Simulation summary

pristine Mo(110), Ta atom (in C8H24N4Ta; bonded to 4 N, and to Mo of the surface) of the adsorbed product of the step Ta(NMe2)5 → Ta(NMe2)4* + NMe2*, coverage = 0.89/nm2 by r2SCAN on r2SCAN+rVV10 geometries (remark: the product may have lower forms) -> net Bader charge of the tantalum atom in the ground state 1.92 e, net Bader charge of the core-ionized tantalum atom, core-hole charge included 1.41 e, number of electrons gained by the adsorbate on core-hole formation from Bader analysis, which overestimates the charge transfer 1.21
clean, distorted cubic TaN(100) surface, surface Ta atom (bonded to 5 N and H, and to C of the adsorbate; 0.7 Å below the adsorbate-free surface's top heavy atom) beside intact adsorbed SiMe3(NHSiMe3), coverage = 0.65/nm2 by r2SCAN on r2SCAN+rVV10 geometries (remark: the thin slab distorts; the surface is metastable, as it has a lower form; at best metastable, as a reacted form is lower) -> net Bader charge of the tantalum atom in the ground state 1.76 e, net Bader charge of the core-ionized tantalum atom, core-hole charge included 1.28 e